Formula; Space group; System; Theory; Remark; Result
Fe₂Co₂NiAl; P3̄m1, No. 164; -; r²SCAN; -; formation enthalpy -0.3 eV/atom
SrMn(CO₃)₂; R3̄, No. 148; -; r²SCAN+U; -; theoretical minimum vertical gap between the valence and conduction bands 4.39 eV
AlMoF₆; R3̄, No. 148; -; r²SCAN+U+rVV10; -; theoretical bandgap energy 5.1 eV
GeClF₂; I4/mcm, No. 140; -; r²SCAN+rVV10; -; theoretical bandgap energy 0.0 eV
Ag₂BeSnS₄; I4̄2m, No. 121; -; TASK; -; theoretical difference between the minimum direct gap and the fundamental gap with the TASK functional 0.00 eV
Cu2CdPtO4; Cmmm; temperature: 300; Boltzmann equation in the hybrid HSE06; without scattering by spins, k-mesh untested; "HSE06-BTE ⟨κl⟩ at 300 K 22.96 W/m·K; lattice contribution to the thermal conductivity at 300 K, minimized over direction (Boltzmann equation, HSE06 hybrid functional) 16.77 W/m·K; κph anisotropy ratio (max/min, 300 K, HSE06-BTE) 1.65"
Si₂(CN₂)N₂; Aea2, No. 41; (100) facet; r²SCAN+rVV10; -; surface energy per unit area 1.5 J m⁻²
V₄W₅O₂₅; I4̄, No. 82; -; r²SCAN+U; without LO-TO splitting; maximum zone-center phonon frequency (no LO-TO splitting) 1068 cm^-1